{"formula": "monoclinic hafnium oxide", "case": "complex of Ti on the Hf site and Y on the Hf site, charge -1, atom: Ti with 7 O at 1.82 to 2.47 Å, part of the defect", "xc": "PBEsol ΔSCF on r2SCAN geometries", "remark": "such values missed their lab check, which had only other elements", "Ti 2p core-level shift with respect to Ti_Hf in the 0 charge state [eV]": -0.26}